Calculated properties

| compound | space group | system | functional | remark | result |
|---|---|---|---|---|---|
| single antimony atom on the (110) face of rhodium | - | - | PBEsol | the same calculation in r2SCAN+rVV10 missed its lab check on barriers | surface migration energy by the hopping mechanism, easiest direction 0.604 eV; second-lowest directional hopping barrier for surface diffusion 1.530 eV; E$_{a}$ (exchange mechanism, adatom with surface atom) 1.153 eV |
| OH-terminated α-cristobalite SiO$_{2}$(101) bearing 4.9 single Si–OH groups per square nanometer | - | surface O atom (bonded to Si, and to W of the adsorbate; 0.4 Å below the adsorbate-free surface's top heavy atom) beside the adsorbed product of the step O-WCl3(OH)* + H2O → O-WCl2(OH)2* + HCl (earlier: WCl5 binds at O-H and loses Cl as HCl, then H2O replaces the grafted group's Cl with OH, releasing HCl), areal coverage of 0.61 per square nanometer | r²SCAN+rVV10 | the product may have lower forms | O–Si bond length 1.63 angstrom; interatomic distance of the O-W bond (substrate to adsorbate) 1.87 angstrom |
| 4H-polytype SiC(000$\bar{1}$) with a single H on each top C atom, after it has adsorbed 3.1 HF per nm² | - | A = 0.98 nm² per surface cell | HSE06//r²SCAN+rVV10 | a rebuilt layer, which a real surface needn't reach; on the hexagonally stacked one of this polytype's two terraces; r2SCAN+rVV10 missed its lab check on level shifts | energy of the highest occupied electronic state in the slab's upper half, with the vacuum level at zero -5.35 eV; vacuum-referenced CBM projected on the upper half of the slab -1.85 eV |
| gas-phase dissociative ionization e⁻ + TaCl3(OiPr)2 → TaCl3(OiPr) + OiPr⁺ (rearranged) + 2 e⁻ | - | - | PBE0-D3(BJ)//ωB97X-D3(BJ) | not checked against measurements | thermodynamic threshold energy at 0 K 9.86 eV |
| amorphous phase of LaAlO$_{3}$ | - | reaction Al-O + H2O → Al-OH + H-O of one molecule with one Al-O bond, at a representative 1.75 Å Al–O bond, attacked Al coordinated by 4 O, leaving O by 2 Al and 2 La at 85°, 121° and 126° to the bond | r²SCAN on r²SCAN+rVV10 geometries | barely checked against measurements; a learned potential made the glass; other bonds change too; probably about 0.2 eV too low, to judge by coupled cluster on molecules; the search is unsure in glasses with a metal; includes the molecule's move from another atom, where it may react more easily | activation energy relative to the molecule's lowest-energy state next to the bond 0.67 eV |
| gaseous LaCl3(thf) | - | name: trichloro(tetrahydrofuran)lanthanum | ωB97M-V without VV10//ωB97X-D3(BJ) | not checked against measurements | static electronic polarizability (α$_{xx}$ + α$_{yy}$ + α$_{zz}$)/3 20.3 Å^3 |
| hexagonal La2O3 | P-3m1 | Al on La's site next to Al on La's site, charge +1, spin 1/2, about C1 symmetry, nucleus: O with 4 La at 2.37 to 2.48 Å, 2.96 Å from the atom with the most spin | HSE06 | - | smallest-magnitude principal value of the ¹⁷O hyperfine tensor 1.14 MHz; principal component of A(¹⁷O) with the second-largest magnitude 1.20 MHz; ¹⁷O HFC principal value A$_{ii}$ (greatest in magnitude) -11.5 MHz; core-polarization contribution to the ¹⁷O isotropic hyperfine coupling constant 3.44 MHz |
| gaseous SiMe | - | name: methylsilicon | binary-encounter-Bethe (BEB) theory on G0W0 levels//ωB97X-D3(BJ) | not checked against measurements | peak position of the electron-impact ionization cross section 56 eV |
| monoclinic HfO2 | P21/c | Ti on Hf's site next to Y on Hf's site, charge 0, spin 1/2, about C1 symmetry, nucleus: Ti with 6 O at 1.84 to 2.15 Å, part of the defect, 2.79 Å from the atom with the most spin | DD-PBE0 on HSE06 geometries | a lower, rearranged state exists | ∫(ρ↑ − ρ↓) dV over the atom's Voronoi cell -0.022 electrons |
| antipolar o-Hf$_{0.5}$Zr$_{0.5}$O$_{2}$ (Pbca) with 3.12% Ba cation substitution compensated by 1.56% vacancies on the O sublattice | - | on a (001) polar-phase template at 0% epitaxial strain, in its own energetically favored orientation, one Zr$_{16}$Hf$_{15}$BaO$_{63}$ quasirandom configuration | r²SCAN+rVV10 | - | average effective coordination number of Ba 7.3; mean bond length around Ba 2.624 angstrom; average effective coordination number of Hf 6.7; mean bond length around Hf 2.131 angstrom; average effective coordination number of Zr 6.7; mean bond length around Zr 2.149 angstrom |
| decomposition of surface-bound SiHF to surface-bound SiH and F on Si-terminated ZrSi$_{2}$(021) (c < a < b) | - | - | rev-vdW-DF2 | this method missed its lab check; the barrier may be too low, as DFT didn't follow the whole path | activation barrier relative to the adsorbed reactant 0.50 eV |
| OH-terminated m-ZrO$_{2}$(001) (7.5 bridging OH nm⁻²) | - | N atom (in C8H26HfN4; bonded to 2 C and Hf; one of 2 alike) of reacted Hf(NMe2)4 (turned into C8H26HfN4 (with H2 from the slab, on O)), areal coverage of 0.93 per square nanometer | PBEsol ΔSCF on r²SCAN+rVV10 geometries | its lab check passed, but had no case like this; other products may be lower | BE(N 1s) relative to E$_{vac}$ of the surface prior to adsorption (single-line experimental calibration) 402.78 eV |
| V_Ge near the SiO$_{2}$/Si$_{0.5}$Ge$_{0.5}$(001) interface with Si$_{0.5}$Ge$_{0.5}$ coherently strained to Si | - | z = 4.9 Å into Si$_{0.5}$Ge$_{0.5}$, with z = 0 at interface 2, site surrounded by 2 Ge and 2 Si nearest neighbours | HISS | one site in one model; a nearby site is lower; a lower state of another sort isn't counted; the defect moves or rebonds away from this site; not converged with the cell's size; the same calculation in HSE06 missed its lab check | thermodynamic charge-state transition energy (-1/-2) from the valence band top of Si$_{0.5}$Ge$_{0.5}$ 0.61 eV |
| amorphous In-Ga-Zn oxide (In:Ga:Zn = 2:1:3) | - | O atom (bonded to 1 In, 1 Ga and 1 Zn at 1.89 to 2.12 Å), defect-free, quenched sample 7 | r²SCAN with semicore states | such values missed their lab check; a learned potential made the glass | ¹⁷O C_Q 5.88 MHz |
| (111)-oriented polar orthorhombic ZrO$_{2}$ (space group Pca2_1) between short-circuited (0001)-oriented ruthenium electrodes | - | 6 cation planes thick, hcp Ru strained to fit the film, abrupt single-domain model, polarization counted from cubic fluorite, polarized from bottom to top, with one O vacancy just above cation plane 1 from the bottom (by its place in the cubic fluorite), on a site that is threefold in the bulk, one per 46 Å², neutral cell, planes counted from the interface that the polarization points away from | r²SCAN+rVV10 | not checked against measurements; the vacancy moved to another sort of site, and these values are for that one | mean net Bader charge on the cations of cation layer 1 2.50 e; mean net Bader charge on the cations of cation layer 2 2.68 e; mean net Bader charge on the cations of cation layer 3 2.68 e; mean net Bader charge on the cations of cation layer 4 2.68 e; mean net Bader charge on the cations of cation layer 5 2.68 e; mean net Bader charge on the cations of cation layer 6 2.52 e |
| a-InGaO (In:Ga = 1:2) | - | Ga atom (neighbours O at 1.85, 1.87, 1.87 and 1.90 Å; nearest metal Ga at 3.09 Å; 2.34 Å from the defect) at an O vacancy (charge +2; the missing O was bonded to 1 In and 2 Ga; nearest metals Ga at 2.0 Å, Ga at 2.3 Å, In at 2.5 Å, Ga at 2.9 Å and Ga at 3.1 Å) | r²SCAN ΔSCF | not checked against measurements; a learned potential made the glass; without the cell's charged background, about 0.2 eV higher per unit of positive charge | ΔE$_{B}$(Ga 2p) with respect to the pristine-film Ga average 0.53 eV |
| non-crystalline In–Ga–Zn oxide with [In]:[Ga]:[Zn] = 2:1:1 | - | In atom (neighbours O at 2.12, 2.14, 2.15, 2.26 and 2.29 Å; H at 1.87 Å; nearest metal Zn at 2.86 Å; 1.87 Å from the defect) at an O vacancy holding one H (charge -1; as H on metal; the missing O was bonded to 3 In and 1 Zn; nearest metals In at 1.8 Å, In at 2.1 Å, Zn at 2.2 Å, In at 2.3 Å and Ga at 3.2 Å) | r2SCAN | not checked against measurements; a learned potential made the glass; it may ionize in a larger cell; metals trap two of the electrons, and in HSE06 such forms are almost never as stable as charge +1; without the cell's charged background, about 0.2 eV higher per unit of positive charge; with the core hole its sign may differ | initial-state contribution to the In 1s binding energy shift from the average over In atoms in the defect-free film -0.40 eV; initial-state ΔBE(In 1s) vs. the same atom without the defect -0.03 eV |
| Mg-Ge co-doped h-BN-like AlN (25% Mg, 25% Ge of cation sites), constrained to be planar | - | unstressed, disorder represented by a single Al$_{24}$Mg$_{12}$Ge$_{12}$N$_{48}$ quasirandom cell | r²SCAN+rVV10 | - | cell volume per cation 20.78 Å^3; lattice parameter ratio c/a 1.274 |
| Ca$_{4}$Hf$_{3}$O$_{10}$ (Ruddlesden-Popper) | - | (001) film, 0% epitaxial strain, P21/c phase, ideal RP cell axes, a ≤ b | PBEsol on r²SCAN+rVV10 geometries | not checked against measurements; the Ruddlesden-Popper cell can't hold tilts that may lower it | a-axis Born effective charge averaged over the Ca atoms 2.38 e; mean Born effective charge Z*$_{bb}$ of Ca 2.38 e; Born effective charge along c averaged over all Ca ions 2.48 e; a-axis Born effective charge averaged over the Hf atoms 5.58 e; mean Born effective charge Z*$_{bb}$ of Hf 5.58 e; Born effective charge along c averaged over all Hf ions 5.22 e |
| bixbyite In$_{2}$O$_{3}$ | - | N$_\text{O}$-Zn$_\text{In}$ pair, charge -1, spin 1/2, on the In site with 6 O at a mean 2.19 Å, about C1 symmetry, nucleus: O with 1 Zn at 2.07 Å and 3 In at 2.18 to 2.24 Å, 2.92 Å from the atom with the most spin | HSE06 | - | isotropic ¹⁷O hyperfine constant A$_{iso}$ -9.79 MHz; anisotropic ¹⁷O hyperfine coupling constant b (A∥ = a + 2b) -4.80 MHz; quadrupolar coupling constant χ of oxygen-17 1.74 MHz; quadrupolar asymmetry parameter η$_{Q}$ 0.29; ∫(ρ↑ − ρ↓) dV over the atom's Voronoi cell 0.025 electrons; s-projected spin magnetization within the atom's PAW sphere 0.001 electrons |
| V_Si near SiO$_{2}$/4H-SiC on the polar (0001) and (000-1) faces | - | distance from interface 1 0.7 Å, within 4H-SiC, (0001) Si-face in contact with SiO$_{2}$ | r2SCAN | one site in one model; shallow levels aren't counted; the defect moves or rebonds away from this site; includes a wider rearrangement of the stack | stable charge state at the VBM of 4H-SiC 2 e; q(E$_{F}$ = E$_{C}$), 4H-SiC -3 e |
| complex of one oxygen vacancy and 2 hydrogen atoms near the a-La$_{2}$O$_{3}$/a-HfO$_{2}$ interface | - | z = 0.5 Å into amorphous HfO$_{2}$, with z = 0 at interface 1 | r2SCAN | one site in one model; includes a wider rearrangement of the stack; the same calculation in HSE06 missed its lab check | (+2/0) charge transition level above the a-La$_{2}$O$_{3}$ VBM 2.34 eV |
| the aqueous cleavage of the Si-N bond of Si(OH)F2-NHSiH3 (a cluster model of silicon nitride) by HF with H3PO4 | - | 3 further explicit waters, etchant at 1 mol/L, its parts already together, associative path | ωB97M-V/SMD//B3LYP-D4 | this method missed its lab check | electronic energy of the entrance-channel complex relative to the separated-reactant asymptote -34.0 kJ/mol; electronic energy ΔE of the first TS (formation of the silicon-fluorine bond) with the isolated reactants as zero -20.8 kJ/mol; electronic energy of INT1 (adduct) relative to the isolated reactants -55.6 kJ/mol; ΔE$_{elec}$ of the H-transfer transition state TS2 vs. separated reactants -53.5 kJ/mol; electronic energy change on forming the second intermediate (an adduct) from the isolated reactants -95.0 kJ/mol; E$_{elec}$(PC) rel. to isolated reactants -122.3 kJ/mol |
| aqueous [Ce(C2H5NO2)2(OH)2(H2O)4]²⁺ | - | dodecahedral, singlet, ligand bound by 2 carboxyl O, protonated at amine N ×2; ligand, in any protonation state: glycinate | B3LYP-D4/C-PCM with 12 explicit outer waters | - | average Ce–O(carboxyl) bond length 2.374 angstrom; average Ce–OH bond length 2.157 angstrom; mean cerium–oxygen distance for inner-sphere water ligands 2.609 angstrom; number of H-bonds donated to outer-shell waters 8; n$_{HB}$ accepted from outer-shell waters 5 |
| splitting of chemisorbed AlH$_{3}$Cl into adsorbed AlH$_{3}$ and a chlorine adatom on Al-terminated NiAl(100) | - | - | RPBE//rev-vdW-DF2 | this method puts whole depositions too far uphill | reaction energy for separately adsorbed reactants and products 0.05 eV |
| Si$_{3}$H$_{8}$ on the Ni-terminated (100) surface of δ-Ni$_{2}$Si (axes b < a < c) bearing 13.4 Si atoms per nm² | - | lateral cell area: 1.05 nm² | r²SCAN+rVV10//rev-vdW-DF2 | the same calculation in rev-vdW-DF2 missed its lab check on clean surfaces | adsorption energy E$_{ads}$ (negative = bound) -0.59 eV |
| MgZnO$_{2}$ in space group Pmc2₁ doped to 2.6×10²¹ cm⁻³ with Nb on the Mg sublattice (12.5% of sites) | - | ordered alloy phase, periodic dopants in the neutral charge state, lattice vectors of the r2SCAN-relaxed undoped host | r2SCAN | not checked against measurements | Δ(E$_{F}$ − E$_{CBM}$) on switching on spin-orbit coupling for the pristine host in the rigid-band approximation (RBA) at the same n-type carrier density -0.001 eV |
| adsorbate-free GaN(10$\bar{1}$0) | - | reaction Al(CH3)3(g) → Al(CH3)2* + CH3* (dissociative adsorption; Al(CH3)2 goes to the N atom and CH3 to the Ga atom) at two top atoms that face each other across a trough (bare Ga and bare N), lateral cell area of 1.32 nm² | HSE06-D3(BJ)//r²SCAN+rVV10 | not checked against measurements | ΔE$_{ads}$ before reaction (negative if bound) -2.29 eV; energy of the product relative to the separated reactants -2.60 eV |
| zinc-blende InSb | F-43m | interstitial C | HSE06 | - | nearest-neighbor C-Sb distance (charge state 0) 2.17 angstrom |
| wurtzite AlN | - | B$_\text{Al}$-Ca$_\text{Al}$ pair, charge 0, spin 1/2, about Cs symmetry, nucleus: B with 3 N at 1.44 to 1.54 Å, part of the defect, 2.84 Å from the atom with the most spin | HSE06 | - | nuclear quadrupole coupling constant of ¹¹B 3.42 MHz; quadrupolar asymmetry parameter η$_{Q}$ 0.29; ∫(ρ↑ − ρ↓) dV over the atom's Voronoi cell -0.001 electrons; p-orbital spin population in the atom's PAW sphere -0.004 electrons |
| reaction Mo(CH3C(CH2)(CH3)N)((CH3)3CN)* → Mo((CH3)3CN)* + CH3C(CH2)(CH3)N* on Si-terminated Mo5Si3(110) | - | - | RPBE//rev-vdW-DF2 | this method puts whole depositions too far uphill | reaction energy for separately adsorbed reactants and products 0.50 eV |
| Si vacancy near the Al$_{2}$O$_{3}$/Si(001) interface | - | 4.6 Å into the Si from interface 2, the lower (001) face of Si against Al2O3, at a site bonded to 4 Si | TASK | one site in one model; a metastable level in HSE06; a nearby site is lower; a lower state of another sort isn't counted; not converged with the cell's size; the same calculation in HSE06 missed its lab check | E(0/-2) − E$_{V}$, with E$_{V}$ of Si 0.60 eV |